First-principles data

- K3AlZrBr10 (space group R3m), species: AlBr3 ZrBr4: r²SCAN energy to give off solid AlBr3 0.58 eV per formula unit of AlBr₃, mass of AlBr<sub>3</sub> liberated in step 1 per unit mass of starting material 25.8 %, energy to give off solid ZrBr4 0.58 eV per formula unit of ZrBr₄, mass of ZrBr<sub>4</sub> liberated in step 1 per unit mass of starting material 39.7 %